Calculated properties

InGaZnO4 [P2/m], Li on Zn's site next to Li on Zn's site, with its cations ordered, net spin 0 μB at charge 0 and 1 μB at charge -1, in a metastable form at charge -1
functional: DFT-HSE06
remark: one vibration describes it poorly; such barriers missed their lab check, and real ones can be far lower
classical barrier to electron trapping by the defect in charge state 0, from configuration-coordinate curves: 0.55 eV
classical barrier to hole trapping by the defect in charge state -1, from configuration-coordinate curves: 1.04 eV

interstitial H near the interface of amorphous HfO2 on monolayer WSe2, 5.3 Å into the amorphous HfO2 from interface 1, bonded to 1 O at charge +1, bonded to 3 Hf at charge -1
functional: TASK
remark: one site in one model; shallow levels aren't counted; its depth differs with its charge
charge state of lowest formation energy for E$_F$ at the WSe$_2$ monolayer VBM: 1 e
stable charge state with the Fermi level at the conduction band minimum of monolayer WSe$_2$: -1 e

bare Rh(111), surface Rh atom (bonded to 9 Rh, and to Cl of the adsorbate; 0.1 Å above the adsorbate-free surface's top heavy atom) beside intact adsorbed PCl3, coverage 1.01 per nm²
functional: r2SCAN on r2SCAN+rVV10 geometries
remark: at best metastable, as a reacted form is lower
ground-state partial charge on Rh from Bader analysis: 0.06 e
Bader charge of Rh with the core hole (hole charge included): -0.06 e

unpassivated Si(111) surface in the 2×2 adatom–rest-atom structure, S atom (bonded to H and C, and to Si of the surface) of intact adsorbed EtSH, coverage 0.65 per nm²
functional: r2SCAN ΔSCF on r2SCAN+rVV10 geometries
remark: not checked against measurements; the real surface's full reconstruction is left out; at best metastable, as a reacted form is lower
initial-state part of the S 2p3/2 shift (relative to S bonded to H and C in gaseous EtSH): 2.82 eV

Ru(0001) with O adatoms occupying one in four hcp hollows in a (2×2) array, reaction TiCl4 → TiCl3* + Cl* (dissociative adsorption), 1.01 nm² cell
functional: r2SCAN+rVV10
remark: not checked against measurements; the product has a lower form
reaction energy with the separated reactants as the zero of energy, to the product: -2.67 eV

the aqueous reaction NH2OH + SiH3(GeH3) → SiH3(ONH2) + GeH4, undissociated molecules at 1 mol/L in pure water, no explicit solvent
functional: LC-ωPBE-D3(BJ)/SMD//B3LYP-D4
remark: checked against only a few measurements
G(products) − G(reactants) at 25 °C: -48.3 kJ/mol

non-crystalline In–Ga–Zn oxide with [In]:[Ga]:[Zn] = 1:2:1, Ga atom (bonded to 4 O; 3.77 Å from the defect) at an O vacancy (charge 0; the missing O was bonded to 2 In and 1 Ga; nearest metals Zn at 1.5 Å, Ga at 1.8 Å, In at 2.2 Å, In at 2.4 Å and In at 3.7 Å)
functional: HSE06 on r2SCAN geometries
remark: such values missed their lab check; a learned potential made the glass; the sign means little, as η is near 1
C_Q(⁷¹Ga): -11.1 MHz

non-crystalline ZrSiO$_4$, one triplet O2 molecule, at one cell's bottleneck, in a ring of 1 Zr, 5 Si and 6 O atoms, centred 1.55 Å from the nearest atom of the undisturbed glass, closest contact O to Zr 2.33 Å
functional: r2SCAN+rVV10
remark: a learned potential made the glass; the search can miss sites where the gas takes an electron or reacts; a lower path may be missing
jump length across the barrier: 4.4 Å
maximum host-atom displacement between the endpoints of the migration step: 0.6 Å
single-hop migration barrier from the shallower site (coarser settings): 0.69 eV
E$_{TS}$ − E(deeper site) for that single hop at coarser settings: 0.73 eV

the gas-phase protolysis MoO2Cl2 + CH3SH → MoO2(CH3S)Cl + HCl
functional: ωB97X-D3(BJ)
S(products) − S(reactants) at 298 K and 1 bar: -9.8 J/(mol K)
ΣZPE(products) − ΣZPE(reactants): -4.1 kJ/mol

SiO$_2$/Si(001) (model 4), Si dangling bond (backed by three O) with added F (charge 0; 4.0 Å into the amorphous SiO2 from the interface; nearest its centre are F at 0.8 Å, Si at 0.8 Å and O at 2.0 Å) in a stack
functional: PBEsol on HSE06 geometries
remark: atoms' shifts narrowly missed their lab check; one small model of the interface
initial-state contribution to the defect-induced Si 2p binding-energy shift of an atom 4.2 Å from the defect's center: -0.04 eV
initial-state contribution to the defect-induced Si 2p binding-energy shift of an atom 4.5 Å from the defect's center: 0.04 eV

wurtzite gallium mononitride [No. 186], complex of a P atom occupying a N lattice site and an Al atom occupying a Ga lattice site (P$_{N}$–Al$_{Ga}$), net spin 1 μB at charge +1 and 0 μB at charge 0
functional: DD-r2SCAN
remark: the pair isn't bound at some charges; such values missed their lab check
1D effective phonon energy ħΩ, charge +1, +1/0 CCD: 35 meV
E(q = 0, R$_{eq}$ of q = +1) − E(q = 0, R$_{eq}$ of q = 0): 0.48 eV
Huang–Rhys factor on the q = 0 potential energy surface, starting from the q = +1 structure: 9.6
1D effective phonon energy ħΩ, charge 0, +1/0 CCD: 42 meV
spectral width of the emission at T = 0 K (e⁻ capture, initial q = +1): 0.40 eV

F-43m InP containing 3.1×10²⁰ cm⁻³ of Al_In defects (1.56% of In sites), periodic array of neutral dopants, at the undoped r2SCAN+rVV10 lattice, no spin-orbit coupling
functional: TASK on r2SCAN geometries
remark: not checked against measurements
doped-to-undoped conduction band velocity ratio at the filling level for one electron per dopant, corrected for supercell band folding: 0.99
unfolded conduction-band spectral weight at the Fermi level expected for one electron per dopant: 99 %
Al character of the conduction band at the Fermi level corresponding to one electron per dopant: 0.4 %
projection of the pristine host conduction band onto the atom the dopant replaces, at the Fermi energy assuming one electron per dopant: 0.8 %

uncovered (110) surface of SnO$_2$ with the rutile structure, ordered monolayer of the carboxylic acid C13H10O2 (R-COOH → RCOO* + H*, R = biphenyl-4-yl, H* on a surface anion)
functional: optB88-vdW on rev-vdW-DF2 geometries
remark: not checked against measurements; sensitive to the slab's thickness; a small difference, which magnifies errors
energy change per molecule added on taking the packing density from 2.33 to 3.11 per nm² (negative if energy is released): -2.8 eV

clean (100) surface of MgO, Si atom (bonded to 2 H and 2 N, and to O of the surface) of intact adsorbed SiH2(NHtBu)2, coverage 0.71 per nm²
functional: HSE06 ΔSCF on r2SCAN+rVV10 geometries
remark: its lab check passed, but had no case like this
BE(Si 2p3/2) relative to E$_{vac}$ of the surface prior to adsorption (single-line experimental calibration): 105.52 eV

Ni$_2$Al$_3$ [No. 164], La impurity, rich limits set by the pure elements or spontaneous vacancies, ignoring other compounds
functional: PBEsol on r2SCAN geometries
remark: the same calculation in r2SCAN missed its lab check; this route is in doubt
equilibrium activation energy Q for diffusion via Ni vacancies in the Ni-rich limit, measured from its lowest-energy site: 5.56 eV
activation energy for Al-vacancy-mediated diffusion at equilibrium under Ni-rich conditions, referenced to the most stable site: 1.84 eV
activation energy for Ni-vacancy-mediated diffusion at equilibrium under Al-rich conditions, referenced to the most stable site: 2.45 eV
equilibrium activation energy Q for diffusion via Al vacancies in the Al-rich limit, measured from its lowest-energy site: 3.91 eV

non-crystalline LaAlO$_3$, reaction La-O + H2 → La-H + H-O of one molecule with one La-O bond, mean over 3 typical bonds
functional: PBE0-D3(BJ) on r2SCAN+rVV10 geometries
remark: the same calculation in r2SCAN+rVV10 missed its lab check on reaction energies; a learned potential made the glass; the search is unsure in glasses with a metal; at some sites the attacked bond doesn't fully break; at some sites it includes a lasting rearrangement of the glass
reaction energy relative to the gas-phase molecule and the pristine glass (negative = exothermic): 1.38 eV

amorphous Si$_3$N$_4$ slab bearing 4.3 NH$_2$ and 4.3 NH per square nanometer of surface, band of the bend of NH bonded to two Si (the lower in wavenumber of 2 such; one mode per cell) at the reacting site before the step N-H* + Hf(NMe2)4 → N-Hf(NMe2)3* + HNMe2, 1.2 nm² cell
functional: r2SCAN+rVV10
remark: such values missed their lab check in r2SCAN+rVV10; one small patch, and a learned potential made the glass
ν̃_harm: 1081 cm⁻¹
harmonic vibrational frequency upon H-to-D isotopic substitution: 888 cm⁻¹

short-circuited Ru(0001)/ZrO$_2$(111)/Ru(0001) capacitor with a polar Pca2_1 film, 6 cation planes thick, hcp Ru strained to fit the film, abrupt single-domain model, polarization counted from cubic fluorite, with 1/2 F added for each outermost cation at its top interface, polarized away from the top interface
functional: TASK on r2SCAN+rVV10 geometries
remark: not checked against measurements
internal electric field along the film normal (positive along the polarization): 1.9 MV/cm

sixfold-coordinated site on the α-AlF$_3$ (01$\bar{1}$2) surface, reaction Al(CH3CN)* + CH3CN(g) → Al(CH3CN)2* at a top Al atom (originally bonded to 6 F), 1.92 nm² cell
functional: rev-vdW-DF2//r2SCAN+rVV10
remark: not checked against measurements; a state may be metastable
energy change on ligand uptake: 0.14 eV

Ir(hfac)(CO)2 adsorbed on Ir(211) precovered with 5.5 O per nm², 1.82 nm² cell, hfac: hexafluoroacetylacetonate
functional: rev-vdW-DF2
remark: the layer rearranges into a higher form than its reference, and a lower one may exist; the search may have missed a lower arrangement of the layer
shortest adsorbate-surface Ir-Ir bond length: 2.61 Å
shortest C–Ir bond length between adsorbate and surface: 2.11 Å
shortest O–Ir bond length between adsorbate and surface: 2.12 Å
maximum Ir-C bond length within the adsorbate: 2.02 Å
maximum C-O bond length within the adsorbate: 1.31 Å
maximum C-C bond length within the adsorbate: 1.55 Å

lone S atom on free-standing monolayer h-BN with a four-atom defect hole consisting of one N site and its three neighbouring sites, where it lands
functional: RPBE-D3(0) on r2SCAN+rVV10 geometries
remark: bonds of the sheet break open
total magnetic moment: 2 μ_B
magnitude of the strongest oppositely oriented atomic moment, PAW-sphere integration: 0.17 μ_B
magnitude of the largest atomic moment in its PAW sphere: 0.38 μ_B

gaseous Ti(GeH3)(NMe2)3, name: tris(dimethylamido)(germyl)titanium
functional: binary-encounter-Bethe (BEB) theory on Hartree-Fock orbitals with an ωB97M-V threshold
remark: not checked against measurements
8 eV total electron ionisation (EI) cross-section: 0.00261 Å²
10 eV total electron ionisation (EI) cross-section: 0.635 Å²
12 eV total electron ionisation (EI) cross-section: 2.00 Å²
15 eV total electron ionisation (EI) cross-section: 4.99 Å²
20 eV total electron ionisation (EI) cross-section: 11.5 Å²
30 eV total electron ionisation (EI) cross-section: 21.4 Å²

product complex of the gas-phase ligand exchange Pt(CH3)3Cp + Al(CH3)3 → Pt(CH3)4 + Al(CH3)2Cp, singlet
functional: r2SCAN-D4//ωB97X-D3(BJ)
remark: not checked against measurements
relative enthalpy ΔH at 298 K (isolated reactants taken as zero): -37.5 kJ/mol

single-layer Al$_2$Te$_3$ with an α-In$_2$Se$_3$-type structure, uniform polarization reversal at fixed lattice
functional: r2SCAN+rVV10
remark: not checked against measurements
uniform polarization reversal barrier: 141.88 meV per 5-atom cell